DFT results

We ran r2SCAN+rVV10 on B5AsP4 in C2221 and found that its density is 3.50 g/cc, its formation energy ΔEcp relative to the most competing phases is 9 meV/atom and its cohesive energy Ec is 5.29 eV atom⁻¹.

We ran r2SCAN+U on MoNi3O6 in R3 and found that its density is 5.96 g/cc and its formation energy ΔEcp relative to the most competing phases is 66 meV/atom.

When Sn3NiLi7 in R3m is calculated with DFT (r2SCAN), the density is 4.24 g/cc, the formation energy ΔEcp relative to the most competing phases is 37 meV/atom, the cohesive energy Ec is 2.67 eV atom⁻¹ and the D(EF) is 0.30 per eV per atom.

When MoWPb2O8 in I-4 is calculated with r2SCAN+rVV10, the density is 7.72 g/cc, the formation energy ΔEcp relative to the most competing phases is 0 meV/atom and the cohesive energy Ec is 5.67 eV atom⁻¹. Measurements on PbMo0.5W0.5O4 (alloy, tungstenian wulfenite (chillagite), I41/a) find a density of 7.5 g/cm³ (single crystal, natural mineral, specific gravity, W:Mo about 1:1).

We ran r2SCAN+U on YBi3O6 in Ia-3 and found that its density is 8.17 g/cc and its formation energy ΔEcp relative to the most competing phases is 101 meV/atom.

We ran DFT (r2SCAN) on Al2MgGe2 in P-3m1 and found that its density is 3.79 g/cc, its formation energy ΔEcp relative to the most competing phases is -26 meV/atom, its cohesive energy Ec is 3.46 eV atom⁻¹ and its D(EF) is 0.09 per eV per atom.

We ran DFT (LDA) on Lu3C in P-3m1 and found that its density is 10.59 g/cc, its formation energy ΔEcp relative to the most competing phases is 26 meV/atom and its D(EF) is 1.09 per eV per atom.

When TlPbCl3 in Pnma is calculated with DFT (r2SCAN), the density is 5.37 g/cc, the formation energy ΔEcp relative to the most competing phases is 20 meV/atom and the cohesive energy Ec is 3.07 eV atom⁻¹.

When Rh2CuAg3O6 in C2/m is calculated with DFT (r2SCAN), the density is 7.68 g/cc, the formation energy ΔEcp relative to the most competing phases is -21 meV/atom, the cohesive energy Ec is 4.04 eV atom⁻¹ and the D(EF) is 0.04 per eV per atom.

When BiLiO3 in Pccn is calculated with r2SCAN+rVV10, the density is 7.57 g/cc, the formation energy ΔEcp relative to the most competing phases is -6 meV/atom and the cohesive energy Ec is 3.94 eV atom⁻¹.

We ran DFT (r2SCAN) on SnNiCu2 in Pmmn and found that its density is 9.43 g/cc, its formation energy ΔEcp relative to the most competing phases is 88 meV/atom, its cohesive energy Ec is 3.95 eV atom⁻¹ and its D(EF) is 0.39 per eV per atom.

We ran r2SCAN+rVV10 on La4Sb3N in I-42d and found that its density is 6.22 g/cc and its cohesive energy Ec is 5.22 eV atom⁻¹.

When NaSr7Cu4As7O32S in Pm is calculated with r2SCAN+U, the density is 4.13 g/cc.

When Bi4Sn2Ti12KSb8 in P6/mmm is calculated with r2SCAN+rVV10, the density is 6.80 g/cc, the formation energy ΔEcp relative to the most competing phases is 32 meV/atom, the cohesive energy Ec is 4.14 eV atom⁻¹ and the D(EF) is 0.54 per eV per atom.

When VK2SbS5 in P21/m is calculated with r2SCAN+rVV10, the density is 2.75 g/cc, the formation energy ΔEcp relative to the most competing phases is 12 meV/atom and the cohesive energy Ec is 3.80 eV atom⁻¹.

When BeSiN2 in Pbam is calculated with DFT (r2SCAN), the density is 3.22 g/cc, the formation energy ΔEcp relative to the most competing phases is 11 meV/atom and the cohesive energy Ec is 5.90 eV atom⁻¹. In experiments on BeSiN2 (wurtzite, P63mc), the density is 3.12 g/cm³ (pycnometric).

We ran r2SCAN+rVV10 on RbTmHfSe4 in P-1 and found that its density is 5.68 g/cc and its formation energy ΔEcp relative to the most competing phases is -13 meV/atom.

We ran DFT (r2SCAN) on Li4Sc3Zr7Ir8Cu3Sn6Sb4 in Pm and found that its density is 9.56 g/cc, its formation energy ΔEcp relative to the most competing phases is 29 meV/atom, its cohesive energy Ec is 5.32 eV atom⁻¹ and its D(EF) is 0.04 per eV per atom.

We ran DFT (r2SCAN) on lammerite (Cu3(AsO4)2) in P21/c and found that its density is 5.24 g/cc, its formation energy ΔEcp relative to the most competing phases is -18 meV/atom and its cohesive energy Ec is 4.17 eV atom⁻¹. As measured, it has a density of 5.18 g/cm³ (lammerite).

We ran DFT (r2SCAN) on V15TaIrIn15O64 in P1 and found that its density is 6.04 g/cc, its formation energy ΔEcp relative to the most competing phases is 58 meV/atom and its cohesive energy Ec is 5.37 eV atom⁻¹.

When La3B3N in C2/m is calculated with DFT (r2SCAN), the density is 5.59 g/cc, the formation energy ΔEcp relative to the most competing phases is 180 meV/atom, the cohesive energy Ec is 5.62 eV atom⁻¹ and the D(EF) is 0.32 per eV per atom.

When Ta14CsSi14N35 in P-3 is calculated with DFT (r2SCAN), the density is 7.07 g/cc, the formation energy ΔEcp relative to the most competing phases is 57 meV/atom, the cohesive energy Ec is 6.63 eV atom⁻¹ and the D(EF) is 0.23 per eV per atom.

We ran DFT (r2SCAN) on Co11Fe7 in P4/mmm and found that its density is 8.48 g/cc, its formation energy ΔEcp relative to the most competing phases is 2 meV/atom, its cohesive energy Ec is 4.87 eV atom⁻¹ and its D(EF) is 0.45 per eV per atom.

We ran DFT (r2SCAN) on Y2AlGe in P21/m and found that its density is 4.82 g/cc, its formation energy ΔEcp relative to the most competing phases is 32 meV/atom, its cohesive energy Ec is 4.72 eV atom⁻¹ and its D(EF) is 0.53 per eV per atom.